First-principles data

Ca₄RuIr₃Ga₂Si₂ (Fmm2, No. 42) by PET-MAD-S 1.6 (machine-learned potential) -> shear modulus (Hill average) 42.14 GPa, Young's modulus (Hill average) 99.49 GPa, highest zone-centre vibration of the computed cell 382.6 cm⁻¹, energy of mixing from Ca2Ir2GaSi and Ca2Ru2GaSi in the P4mm structure -6.168 meV/atom, Poisson's ratio (Hill average) 0.180, longitudinal speed of sound in a polycrystal 3.959 km/s